Computed values

NbO4Ti (space group Cmmm) | SevenNet-0 (machine-learned potential) | max. Γ phonon freq. (computed cell) 626.6 cm⁻¹
AgBiO2 (space group R-3m) | GGA-PBEsol | max. Γ phonon freq. (computed cell) 550.5 cm⁻¹